Stillinger-Weber (force field) run on Hg3Zn5S6Se2 in P3m1, +1.6% biaxial strain in the (0001) plane finished: E_strain = 4.270 meV/atom, average in-plane stress (tensile positive) = 1.922 GPa
DFT-r2SCAN run on intermetallic TaNb2Ni2Al7 in Cm, +1% (100) biaxial strain finished: longest Al–neighbour distance in the first coordination sphere = 3.023 Å, out-of-plane strain ε⊥ for the (100) orientation = -0.547 %
DFT-PBEsol run on intermetallic Au2Cu7Sn3 in P3m1 finished: mean atomic volume = 16 Å^3/atom
HLE16 run on Rh4P4Se3S in R3 finished: electron effective mass = 0.43 m_0
DFT (LDA) run on Al2Te2ClBr in Cm finished: electron effective mass = 0.37 m_0
DFT-r2SCAN run on intermetallic Ir2Al3 in I4/mmm finished: reflectance R at λ = 589 nm = 37.70 %, refractive index at a wavelength of 589 nm = 3.347, 589 nm extinction coefficient = 1.610, refractive index at a wavelength of 193 nm = 2.271, 193 nm extinction coefficient = 2.338
PET-OMAD-S (machine-learned potential) run on Zn2MgS2Se in I4mm finished: elastic stiffness c44 = 22.28 GPa, Poisson's ratio (Voigt–Reuss–Hill average) = 0.300, longitudinal wave velocity of the polycrystalline aggregate = 4.768 km s⁻¹, transverse sound velocity vt of the polycrystalline aggregate = 2.547 km s⁻¹, Debye temperature ΘD from the average sound velocity = 321.0 K
rev-vdW-DF2 run on hafnium tin platinum sulfide (HfSn2PtS8) in P3m1 finished: harmonic average of the effective mass of holes over crystal directions = 2.071 m_0, median photon energy hν for optical transitions = 3.974 eV
DFT-r2SCAN run on intermetallic MoRu5 in Cmmm, +2% (001) biaxial strain finished: mean atomic volume = 14 Å^3/atom
SevenNet-l3i5 (machine-learned potential) run on intermetallic Fe4CoGa5 in P4/mmm finished: bulk elastic modulus = 134 GPa
r2SCAN+D3(BJ) run on Au2GeSe3 in Cmc2_1 finished: harmonic average of the effective mass of holes over crystal directions = 0.729 m_0
SG4 run on intermetallic Ca3Au2AgAl3 in P-62m (remark: doubtful) finished: mean density of states in a window of roughly ±0.2 eV centred on EF = 0.595 states/eV per atom
DFT-r2SCAN run on intermetallic Nb2MoRu in P4/mmm finished: a = 3.193 Å, unit cell dimension c = 6.378 Å, theoretical density = 9.778 g/cc, average distance from each atom to its closest neighbor = 2.759 Å
DFT (LDA) run on intermetallic Ni2AuSn4 in R-3m, +2.4% (11-20) biaxial strain finished: mean density of states in a window of roughly ±0.2 eV centred on EF = 0.408 states/eV per atom
rev-vdW-DF2 run on B2S2O9 in C2, +0.5% (001) biaxial strain finished: calculated direct band gap = 6.844 eV
vdW-DF2 run on barium lanthanum ruthenium oxide (Ba2LaRuO6) in R-3, +0.8% [1-100] uniaxial strain (remark: doubtful: the cells may differ in a second way, such as a distortion that only some of them made, so their differences needn't come from the stated change) finished: calculated VBM–CBM gap = 0.2 eV